transition-state theory on ωB97M-V//r2SCAN+rVV10 predicts that the reaction O-SiHMe(OEt)* + H2O → O-SiHMe(OH)* + EtOH (co-reactant's ligand exchange; following O-H* + SiHMe(OEt)2 → O-SiHMe(OEt)* + EtOH; the grafted Si is bonded to one O of the surface) on OH-terminated amorphous SiO₂ (4.1 OH/nm²) (1.45 nm² cell) (remark: r2SCAN+rVV10 missed its lab check on barriers; one patch of a glass that a learned potential made) has a log10 of the rate constant in s⁻¹ from the adsorbed state at 300 °C of 2.6 and a log10 of the rate constant in s⁻¹ from the adsorbed state at 400 °C of 3.9.